Calculated properties

According to optB88-vdW//r2SCAN+rVV10, MoCl5 adsorbed on a full inhibitor layer of butyl(dimethylamino)dimethylsilane (bound by SiMe2(nBu)(NMe2) + H* → SiC6H15* + C2H7N; 2.1 per nm²), less one molecule per cell, on amorphous SiO2 surface with an OH density of 4.1 nm⁻² (1.45 nm² of surface per supercell) (remark: not checked against measurements; one patch of a glass that a learned potential made; the slab has a lower form) has a molecular ΔE_ads (negative for binding) of -0.91 eV.